Computed values

Within r²SCAN+rVV10, CaLa₂SnN (P4/mmm) is found to have an ε″ (interband, 3 eV) of 12 and an ε″ (interband, 5 eV) of 8.1.
BaAuZn (P6̄m2) was studied in DFT-r2SCAN, where its ΔHf equals -0.59 eV/atom.
ScCu (Pnma) was studied in DFT-r2SCAN, where its hyperbolic spectral bandwidth Δ(ħω) equals 0.00 eV and its interband ε2 averaged over 800–2500 nm equals 40.
NaCuPO₄ (P2₁/c) was studied in r²SCAN shifted to the HSE06 gap, where its n(0) equals 1.71, its ion-clamped dielectric constant equals 2.94, its index of refraction at 589 nm equals 1.74, its long-wavelength refractive-index anisotropy equals 0.099, its birefringence (λ = 589 nm) equals 0.119 and its νd equals 30.
Th₂RuPt₃Si₄ (P4̄m2) was studied in DFT-r2SCAN, where its ΔHf equals -1.16 eV/atom.
Within r²SCAN+rVV10, CaSe₂ (C2/c) is found to have a stiffness matrix element C46 of 1.3 GPa.
Within DFT-r2SCAN, Ag₂Se (Pnma) is found to have a principal component of the electric field gradient at the selenium site of 9.40 ×10²¹ V/m² and an EFG asymmetry parameter η at the Se site of 0.70.
Within DFT-r2SCAN, YSc(BO₃)₂ (R3̄) is found to have an in-plane (ab) electron effective mass of 1.9 m0 and a c-axis electron effective mass of 2.2 m0.
Within r²SCAN+U, NaCoF3 (Pnma) is found to have a mean combined spin moment of each Co atom and the polarization it induces of 3 μB.
Pb₅(PO₄)₃Cl (P6₃/m) was studied in DFT-r2SCAN, where its electron effective mass mn* (density of states) equals 1.1 m0, its NC (300 K) equals 2.8e+19 cm⁻³, its spacing of the two lowest CBs equals 0.00 eV, its mh* equals 1.5 m0, its hole density-of-states effective mass equals 2.2 m0 and its VB effective density of states at room temperature equals 8.3e+19 cm⁻³.
C₁₂H₁₈N₂O₄ (P2₁) was studied in r²SCAN+rVV10, where its hole eff. mass (b direction) equals 5.3 m0 and its m* of holes at 3° from the a-axis equals 23 m0.
Within r²SCAN+rVV10, InPS₄ (C2/m) is found to have a Pugh's ratio B/G of 1.80, a longitudinal sound velocity vL of 3.75 km/s, a transverse wave speed cT of 2.12 km/s, an average sound velocity of 2.36 km/s, a Debye temperature θD of 248 K and a minimum phonon thermal conductivity of 0.55 W m-1 K-1.
Within r²SCAN+U, Ba₂V(BO₃)₂ (C2/m) is found to have a shortest B–O bond length of 1.38 angstrom, a shortest V–O bond length of 2.16 angstrom and a shortest Ba–O bond length of 2.73 angstrom.
Th₃Si₂ (P4/mbm) was studied in DFT-r2SCAN, where its Th 6d partial density of states at the Fermi level per eV per Th atom equals 0.92, its Th 5f partial density of states at the Fermi level per eV per Th atom equals 0.24 and its Si 3p partial density of states at the Fermi level per eV per Si atom equals 0.14.
La2IrAu3Ge4 (P4mm) was studied in DFT-r2SCAN, where its La 5d orbital occupancy per atom equals 2.2, its centroid of the occupied La 5d PDOS (EF = 0) equals -2.64 eV, its La 4f orbital occupancy per atom equals 0.2, its centroid of the occupied La 4f PDOS (EF = 0) equals -1.91 eV, its Ir 5d orbital occupancy per atom equals 8.1 and its centroid of the occupied Ir 5d PDOS (EF = 0) equals -3.03 eV.
Hf₂MoSn (P4/mmm) was studied in DFT-r2SCAN, where its principal component of the electric field gradient at the hafnium site equals -2.75 ×10²¹ V/m², its EFG asymmetry parameter η at the Hf site equals 0.00, its absolute value of the nuclear quadrupole coupling constant of hafnium equals 224 MHz, its highest zero-field quadrupole resonance frequency of the Hf nuclei equals 47.9 MHz, its principal component of the electric field gradient at the molybdenum site equals 10.1 ×10²¹ V/m² and its EFG asymmetry parameter η at the Mo site equals 0.00.